At the optB86b-vdW level, RhSe2 (P63/mmc) (remark: doubtful: it includes the strain energy of another functional's geometry) shows a ΔH_f of -0.15 eV per atom. According to PET-OMat-S (machine-learned potential), Sc2BN3 (P3m1) has a ΔH_f of -1.00 eV per atom. At the PBE+U level, BaSrV2O7 (Immm) shows a ΔH_f of -2.78 eV per atom. According to PBE, Ga2SbF (R-3m) (remark: doubtful: it includes the strain energy of another functional's geometry) has a ΔH_f of -0.61 eV per atom.